Simulation summary

1. Ag9Cu (#123), (110) face, 8.1 Å thick: HSE06 density of states within about 0.2 eV of the Fermi energy 0.240 states/eV per atom
2. Ti4Ru5Al (P4/mmm), (101) surface, 11.9 Å film: r2SCAN density of states within about 0.2 eV of the Fermi energy 0.353 states/eV per atom
3. IrZn2Ge (P63/mmc), (0001) surface, 4.1 Å film: HSE06 density of states within about 0.2 eV of the Fermi energy 0.166 states/eV per atom
4. BiCaPd, (100) thin film, ~11 Å thick, indexed on the ordered crystal's axes, outermost Bi replaced by In: HSE12 density of states within about 0.2 eV of the Fermi energy 0.311 states/eV per atom
5. Sb2ScY, (001) thin film, ~8 Å thick ({110} of the parent cubic lattice), outermost Sb replaced by Bi: WC+SOC density of states within about 0.2 eV of the Fermi energy 0.431 states/eV per atom
6. AgMgSr, (100) thin film, ~8 Å thick, indexed on the ordered crystal's axes, outermost Ag replaced by Cu: MGGAC (remark: doubtful) density of states within about 0.2 eV of the Fermi energy 0.564 states/eV per atom
7. CuAl5 (P4/mmm), (101) surface, 5.4 Å film: HSE06 density of states within about 0.2 eV of the Fermi energy 0.360 states/eV per atom
8. Co5Pd (#164), (10-10) face, 4.4 Å thick: r2SCAN density of states within about 0.2 eV of the Fermi energy 0.824 states/eV per atom, spin polarization ratio near the Fermi energy -63.59 %, largest atomic spin magnetic moment 2.136 μB
9. ordered Hf0.75Ti0.25P (#156), (11-20) face, 7.2 Å thick: r2SCAN+SOC density of states within about 0.2 eV of the Fermi energy 0.558 states/eV per atom
10. AuPt2 (#139): BEEF-vdW density of states within about 0.2 eV of the Fermi energy 1.275 states/eV per atom, mean Fermi speed 3.469 10⁵ m/s
11. HfTe4 (#124): WC density of states within about 0.2 eV of the Fermi energy 0.237 states/eV per atom
12. Ru2IrSi3 (P4/mmm), (101) surface, 8.4 Å film: r2SCAN+SOC density of states within about 0.2 eV of the Fermi energy 0.398 states/eV per atom
13. InSn (#59), (001) face, 6.7 Å thick: r2SCAN density of states within about 0.2 eV of the Fermi energy 0.360 states/eV per atom
14. Co5Ni2 (C2/m), (001) surface, 10.8 Å film: vdW-DF2 density of states within about 0.2 eV of the Fermi energy 1.109 states/eV per atom, spin polarization ratio near the Fermi energy -69.56 %, largest atomic spin magnetic moment 1.905 μB
15. Al3Ga2Zr (#15), (001) face, 11.7 Å thick: HSE12s density of states within about 0.2 eV of the Fermi energy 0.279 states/eV per atom
16. Li2N2U (#164), (11-20) face, 6.9 Å thick: PBEsol density of states within about 0.2 eV of the Fermi energy 0.856 states/eV per atom, spin polarization ratio near the Fermi energy 85.30 %, largest atomic spin magnetic moment 1.274 μB
17. CaZrIr2 (P4/mmm), (110) surface, 4.5 Å film: r2SCAN+SOC density of states within about 0.2 eV of the Fermi energy 0.682 states/eV per atom
18. CaIrSn3 (#107), (100) face, 4.7 Å thick: HSE06 density of states within about 0.2 eV of the Fermi energy 0.370 states/eV per atom
19. RhSn4 (#68), (110) face, 8.3 Å thick: MS-PBEl density of states within about 0.2 eV of the Fermi energy 0.513 states/eV per atom
20. Co3Zn (#187), (11-20) face, 6.3 Å thick: r2SCAN+rVV10 density of states within about 0.2 eV of the Fermi energy 0.658 states/eV per atom, spin polarization ratio near the Fermi energy -45.19 %, largest atomic spin magnetic moment 2.114 μB
21. BaRuY3, (001) thin film, ~13 Å thick, indexed on the ordered crystal's axes, outermost Ba replaced by La: vdW-DF-cx density of states within about 0.2 eV of the Fermi energy 1.441 states/eV per atom
22. CaRuO3 (Pnma), (001) surface, 5.3 Å film: r2SCAN density of states within about 0.2 eV of the Fermi energy 0.262 states/eV per atom, spin polarization ratio near the Fermi energy -99.98 %
23. B4RuU (#65), (010) face, 4.7 Å thick: PBEsol+SOC density of states within about 0.2 eV of the Fermi energy 1.111 states/eV per atom
24. Pt2RhZn (#139): HSE06 density of states within about 0.2 eV of the Fermi energy 0.375 states/eV per atom, spin polarization ratio near the Fermi energy 31.69 %, largest atomic spin magnetic moment 1.032 μB
25. AgCa2Cu2 (#15), (010) face, 8.4 Å thick: r2SCAN+D3(BJ) density of states within about 0.2 eV of the Fermi energy 0.502 states/eV per atom
26. GaNiY (#62), (010) face, 4.2 Å thick: HSE06 density of states within about 0.2 eV of the Fermi energy 0.530 states/eV per atom
27. SrIn5 (P6/mmm), (10-10) surface, 4.5 Å film: HSEsol (remark: doubtful) density of states within about 0.2 eV of the Fermi energy 0.502 states/eV per atom
28. Cu3Ni, (001) thin film, ~13 Å thick ({10-10} of the parent hexagonal lattice): HSEsol density of states within about 0.2 eV of the Fermi energy 0.272 states/eV per atom
29. ZrCoGe (Pnma), (001) surface, 3.6 Å film: LDA density of states within about 0.2 eV of the Fermi energy 1.142 states/eV per atom
30. BNTi2 (#63), (001) face, 7.5 Å thick: PBEsol density of states within about 0.2 eV of the Fermi energy 0.597 states/eV per atom
31. ordered In0.75Al0.25P (#166), (11-20) face, 5.7 Å thick: HSE06 density of states within about 0.2 eV of the Fermi energy 0.345 states/eV per atom
32. CaGa3Ir (#107), (100) face, 6.3 Å thick: r2SCAN density of states within about 0.2 eV of the Fermi energy 0.489 states/eV per atom